Simulation summary

r2SCAN with HSE06 band edges gives N on O's site in AgAuIn2O4 (P-6m2) (site 2h at 1/3 2/3 0.34, in equilibrium with the phases into which the crystal would decompose) (remark: further charges may be stable) a defect formation energy at mid-gap of 4.63 eV.
r2SCAN with HSE06 band edges gives Li on Ca's site in CaZrGeO5 (P-1) (in the growth that favours it most) (remark: further charges may be stable) a defect formation energy at mid-gap of 0.44 eV.